DFT results

r2SCAN+D3(BJ) gives trigonal AlInN$_2$ (P3m1, No. 156) (remark: doubtful: it includes the strain energy of another functional's geometry) a ΔH$_{mix}$ relative to AlN (P63mc) and InN (P63mc) of 124.6 meV per atom. PET-OMat-S (machine-learned potential) gives hexagonal AlIn$_3$N$_4$ (P6$_3$mc, No. 186) a ΔH$_{mix}$ relative to AlN (P63mc) and InN (P63mc) of 27.12 meV per atom.